MoSe$_{2}$ (molybdenum(IV) selenide), 2D sheet, using the MoS$_{2}$ cell parameters | LDA | ionization energy 5.42 eV
InSbSeTe$_{2}$, 2D sheet, biaxially strained in plane by +1% | HSEsol (remark: doubtful) | ionization energy 5.97 eV
PbSe (lead monoselenide), 2D sheet | r2SCAN | ionization energy 4.63 eV
BiSbTe$_{3}$, 2D sheet | LDA | ionization energy 5.30 eV
Pt$_{3}$HfSe$_{8}$, 2D sheet, biaxially strained in plane by +1.6% | PBEsol | ionization energy 5.40 eV
SnGeBi$_{4}$Te$_{8}$, 2D sheet, in-plane uniaxial ε = +2%, ⊥ shortest lattice translation, other dimensions kept constant | optB86b-vdW (remark: doubtful) | ionization energy 5.29 eV
Ga4Te2SeS, sheet | SCAN (remark: doubtful) | ionization energy 5.63 eV
MoTe$_{2}$ (molybdenum(IV) telluride), 2D sheet | MS2 | ionization energy 5.01 eV